Simulation summary

Formula  Space group  Case  Method  Remark  Result  experiment
La2Ir4GaSi3  C222  Ca substituting for La, 1 in 6  GGA-PBEsol  -  density of states within about 0.4 eV of the Fermi energy 0.521 states/eV per atom  -
monoclinic SnGe4Si  Pm, #6  -  GGA-PBEsol  -  density of states within about 0.4 eV of the Fermi energy 0.080 states/eV per atom  -
rhombohedral Ca2Ir3Si  R-3m, #166  point defect As_Si, 1 of 4 replaced  r2SCAN meta-GGA  -  density of states within about 0.4 eV of the Fermi energy 0.571 states/eV per atom  -
orthorhombic Bi2O3 (bismuth oxide)  Pbcn, #60  (010)-oriented surface, film thickness 10.4 Å  DFT-LDA  -  calculated VBM–CBM gap 2.3 eV  bulk Bi2O3 (α, monoclinic, P21/c): band gap = 2.8 eV
Be12W  I4/mmm  neutral Be-on-W antisite, 52-atom cell, W-rich  GGA-PBEsol  -  defect formation enthalpy ΔHf 2.6 eV  -
tetragonal Ti4RuPd(110)  P4/mmm, #123  film thickness 4.3 Å  GGA-PBEsol  -  surface energy γ 2.2 J m-2  -
α-germanium selenide  -  point defect Cd_Ge, 1 of 16 replaced  r²SCAN+rVV10  -  substitution energy E_sub -0.3 eV  -
Ag2ZnSnO4  Pc  -  r2SCAN meta-GGA  doubtful: the gap is so narrow that the bands may be inverted  effective mass of electrons 0.22 m₀  -
tetragonal RuCu3S4  I-42m, #121  neutral point defect S_Ru, 32 atoms/cell  GGA-PBEsol  -  density of states within about 0.4 eV of the Fermi energy 0.452 states/eV per atom  -
orthorhombic Fe3Ni2  Pmna, #53  -  BEEF-vdW  -  calculated VBM–CBM gap 0.0 eV  -
Co4Pt4Ni  I4/mmm  (100) surface, 7.9 Å film  vdW-DF-C09  -  vacuum work function 4.9 eV  -
trigonal Rb2NaRhCl6(10-10)  P-3m1, #164  film thickness 12.0 Å  HSEsol  -  calculated direct band gap 3.609 eV  -